First-principles data

## Cs₂Te₃ (Cmc2₁)
r2SCAN+rVV10 results
energy of formation: -0.92 eV per atom